compound, space group, theory, Voigt–Reuss–Hill shear modulus [GPa], VRH-averaged elastic modulus E [GPa], Voigt-Reuss-Hill Poisson ratio ν_VRH, polycrystalline longitudinal elastic wave velocity vl [km/s], isotropic aggregate VS [km/s], ΘD (elastic) [K]
monoclinic CsRbNa2BrCl3, Cm, PET-MAD-S 1.6 (machine-learned potential), 8.83, 22.72, 0.286, 3.176, 1.738, 181.8